First-principles data

According to r²SCAN, tetragonal intermetallic V<sub>2</sub>Al<sub>3</sub> (P4/m) has a formation energy of -0.26 eV/atom.

At the r2SCAN+rVV10 level, a (0001) slab of rhombohedral Ge<sub>8</sub>Te<sub>7</sub>Se (R3m) (remark: may be polar) shows a surface energy σ of 0.41 J/m2.

At the r²SCAN level, BaTi2Ir2 (I4/mmm) shows a calculated density of 9.65 g cm⁻³, a decomposition energy (negative if stable) of 150 meV per atom, a cohesive energy of 5.75 eV/atom and a N(E<sub>F</sub>) of 0.88 per eV per atom.

At the r²SCAN level, a (21-30) slab of h-terbium manganite shows a surface energy σ of 1.01 J/m2.

At the r2SCAN+rVV10 level, monoclinic magnesium beryllium telluride MgBe<sub>2</sub>Te<sub>3</sub> (Cc) shows a net magnetic moment μ of 0.00 μB per atom.

According to r2SCAN+U, trirutile Ta<sub>2</sub>VO<sub>6</sub> has a bulk elastic modulus of 206 GPa.

According to r2SCANh, orthorhombic magnesium indium chromium oxide MgInCrO<sub>4</sub> (Imma) has a largest atomic magnetic moment of 2.48 μ_B, a volume magnetization μ<sub>0M</sub> of 0.00 T and an energy gain of the FM state over the most stable alternative spin configuration of -8 meV per magnetic atom.

At the vdW-DF3-opt2 level, orthorhombic titanium selenide TiSe<sub>5</sub> (Cmcm) shows a calculated energy band gap of 0.00 eV.

According to HSE06+D3, rhombohedral BiAsTeSe<sub>2</sub> (R3m) has a mean atomic volume of 25.7 Å3/atom.

At the r²SCAN level, tetragonal NaLi<sub>3</sub>SiO<sub>4</sub> (I4/m) shows an electronic dielectric permittivity ε<sub>el</sub> (r2SCAN meta-GGA) of 2.51.

According to r2SCAN+rVV10, AgCuCdSiSe4 (Pc) has a formation energy of -0.44 eV/atom.

According to r²SCAN, Co5Sn7 (I4mm) has a formation energy of 0.08 eV/atom.

At the r²SCAN level, Cu3PS4 (Pmn21) (no spin) shows a calculated minimum vertical gap between the valence and conduction bands of 1.45 eV.

At the HSE06+D3 level, rhombohedral Bi<sub>3</sub>SbTe<sub>6</sub> (R3m) shows a calculated energy band gap of 0.51 eV.

According to r²SCAN, CuAu-ordered InAlAs2 (P-4m2) has a bulk elastic modulus of 66 GPa.

At the r²SCAN level, orthorhombic intermetallic Y<sub>2</sub>Ru (Pnma) shows a mean atomic volume of 24.1 Å3/atom.